C8H20ClLiO8 [C2/c] by r²SCAN+rVV10 shifted to the HSE06 gap -> onset of direct absorption at 1 per μm 7.63 eV, computed onset above band gap 0.06 eV, onset of direct absorption at 10 per μm 8.55 eV, direct absorption at 589 nm 0.00 per μm, efficiency of an ideal solar cell 0.5 μm thick by direct absorption 0.0 %